[HSE06] Fe₄As₄Sb₃P (Cm, No. 8) (remark: doubtful: it includes the strain energy of another functional's geometry): energy relative to the composition-weighted average of FeAsP and FeAsSb in their P2/m forms = -1.980 meV per atom